Q: What does r2SCAN+D3(BJ)-ATM give for a Ta atom occupying a vanadium lattice site in monoclinic Ca3V2O8 (space group C2/m) (1/8 substitution) (remark: doubtful: it includes the strain energy of another functional's geometry)?
A: The energy of substitution is -0.61 eV.